Calculated properties

We ran r2SCAN+rVV10 on a free-standing (110) slab of monoclinic (P21/c) HfO2 with 8 cation layers (1 × (2 N replacing 3 O) per surface in a 38 Å² cell) (remark: not checked against measurements) and found that its surface stress along the cell's 5.25 Å edge (positive if tensile) is -1.40 N/m, its surface stress perpendicular to the cell's 5.25 Å edge (positive if tensile) is 1.92 N/m and its magnitude of the shear surface stress along the cell's 5.25 Å edge is 0.08 N/m.